DFT results

crystal	theory	result
cubic CsAu (110) deposited on monoclinic ZrS$_{3}$ (001)	r²SCAN+rVV10 with HSE06 band edges	valence offset (film less substrate) 2.33 eV; conduction offset (film less substrate) 1.44 eV
P-4m2 AlGaAs2(112) [zincblende (110)] on I23 Bi12GeO20(110)	r²SCAN+rVV10 with HSE06 band edges	valence offset (film less substrate) 1.47 eV